Calculated properties

DFT-r2SCAN run on Ce-doped polar orthorhombic Hf0.5Zr0.5O2 (Pca2₁) with Ce on 12.5% of cation sites, (111) film at 0% biaxial strain, one quasi-random Hf14Zr14Ce4O64 cell, single domain, axis 1 the long one and 3 along the polarization as counted from fluorite (remark: not checked against measurements) finished: piezoelectric stress coefficient e33 = -1.39 C m⁻², piezoelectric stress coefficient e31 = -1.74 C m⁻², piezoelectric stress coefficient e32 = -1.51 C m⁻², piezoelectric stress coefficient e15 = -0.23 C m⁻², piezoelectric stress coefficient e24 = 0.67 C m⁻²
DFT-PBEsol run on polar orthorhombic (Pca21) HfO2 with Sc on 12.5% of the cation sites and compensating vacancies on 3.12% of the O sites, (111) film at 0% biaxial strain, one quasi-random Hf28Sc4O62 cell, single domain, axis 1 the long one and 3 along the polarization as counted from fluorite (remark: not checked against measurements) finished: piezoelectric stress coefficient e33 = -0.80 C m⁻², piezoelectric stress coefficient e31 = -0.81 C m⁻², piezoelectric stress coefficient e32 = -0.93 C m⁻², piezoelectric stress coefficient e15 = -0.05 C m⁻², piezoelectric stress coefficient e24 = 0.62 C m⁻²
r2SCAN+rVV10 run on polar orthorhombic (Pca21) ZrO2 with Ga on 12.5% of the cation sites and Ta on 12.5% of the cation sites, stress-free, one quasi-random Zr24Ga4Ta4O64 cell, single domain, axis 1 the long one and 3 along the polarization as counted from fluorite (remark: not checked against measurements; linear only in small strains; functionals disagree widely) finished: piezoelectric stress coefficient e33 = -3.92 C m⁻²
DFT-PBEsol run on vacancy-compensated Co-doped Pca2₁ ZrO2, Co on 3.12% of cation sites and vacancies on 1.56% of O sites, stress-free, one quasi-random Zr31CoO63 cell, single domain, axis 1 the long one and 3 along the polarization as counted from fluorite (remark: not checked against measurements) finished: piezoelectric stress coefficient e33 = -1.48 C m⁻², piezoelectric stress coefficient e31 = -1.51 C m⁻², piezoelectric stress coefficient e32 = -1.84 C m⁻², piezoelectric stress coefficient e15 = -0.24 C m⁻², piezoelectric stress coefficient e24 = 0.73 C m⁻²
DFT-r2SCAN run on wurtzite ZnO with Ga on 4.17% of the cation sites and compensating vacancies on 2.08% of the cation sites, stress-free, one quasi-random Zn45Ga2O48 cell, single domain (remark: not checked against measurements) finished: piezoelectric stress coefficient e33 = 1.24 C m⁻², piezoelectric stress coefficient e31 = -0.71 C m⁻², piezoelectric stress coefficient e15 = -0.48 C m⁻², e31,f = -1.34 C m⁻²
DFT (LDA) run on In-doped wurtzite GaN with In on 41.7% of cation sites, stress-free, one quasi-random Ga28In20N48 cell, single domain (remark: not checked against measurements) finished: piezoelectric stress coefficient e33 = 1.01 C m⁻², piezoelectric stress coefficient e31 = -0.54 C m⁻², piezoelectric stress coefficient e15 = -0.38 C m⁻², e31,f = -0.86 C m⁻²
DFT-HSE06 run on lanthanum-doped wurtzite ZnO (12.5% of the cation sites) with 6.25% compensating cation vacancies, stress-free, one quasi-random Zn39La6O48 cell, single domain (remark: not checked against measurements) finished: piezoelectric stress coefficient e33 = 1.13 C m⁻², piezoelectric stress coefficient e31 = -0.48 C m⁻², piezoelectric stress coefficient e15 = -0.46 C m⁻², e31,f = -1.05 C m⁻²
r2SCAN+rVV10 run on polar orthorhombic (Pca21) Hf0.5Zr0.5O2 with S on 3.12% of the anion sites, stress-free, one quasi-random Hf16Zr16O62S2 cell, single domain, axis 1 the long one and 3 along the polarization as counted from fluorite (remark: not checked against measurements) finished: piezoelectric stress coefficient e33 = -1.57 C m⁻², piezoelectric stress coefficient e31 = -1.40 C m⁻², piezoelectric stress coefficient e32 = -1.69 C m⁻², piezoelectric stress coefficient e15 = -0.21 C m⁻², piezoelectric stress coefficient e24 = 0.69 C m⁻²
DFT-r2SCAN run on wurtzite Al0.83Sc0.17N with La on 2.08% of the cation sites, stress-free, one quasi-random Al39Sc8LaN48 cell, single domain (remark: not checked against measurements) finished: piezoelectric stress coefficient e33 = 1.89 C m⁻², piezoelectric stress coefficient e31 = -0.63 C m⁻², piezoelectric stress coefficient e15 = -0.34 C m⁻², e31,f = -1.45 C m⁻²
DFT-PBEsol run on La-doped wurtzite Al0.75Sc0.25N with La on 16.7% of cation sites, (0001) film at -3% biaxial strain, one quasi-random Al28Sc12La8N48 cell, single domain (remark: not checked against measurements) finished: piezoelectric stress coefficient e33 = 1.25 C m⁻², piezoelectric stress coefficient e31 = -0.87 C m⁻², piezoelectric stress coefficient e15 = -0.91 C m⁻², e31,f = -1.43 C m⁻²
DFT-PBEsol run on wurtzite AlN with Ca on 4.17% of the cation sites and O on 4.17% of the anion sites, stress-free, one quasi-random Al46Ca2N46O2 cell, single domain (remark: not checked against measurements) finished: piezoelectric stress coefficient e33 = 1.68 C m⁻², piezoelectric stress coefficient e31 = -0.65 C m⁻², piezoelectric stress coefficient e15 = -0.36 C m⁻², e31,f = -1.23 C m⁻²
r2SCAN+rVV10 run on vacancy-compensated Gd-doped Pca2₁ ZrO2, Gd on 12.5% of cation sites and vacancies on 3.12% of O sites, stress-free, one quasi-random Zr28Gd4O62 cell, single domain, axis 1 the long one and 3 along the polarization as counted from fluorite (remark: not checked against measurements; a more distorted form of the stress-free polar phase is lower) finished: piezoelectric stress coefficient e33 = -1.12 C m⁻², piezoelectric stress coefficient e31 = -0.15 C m⁻², piezoelectric stress coefficient e32 = -1.19 C m⁻², piezoelectric stress coefficient e15 = 0.04 C m⁻², piezoelectric stress coefficient e24 = 0.84 C m⁻²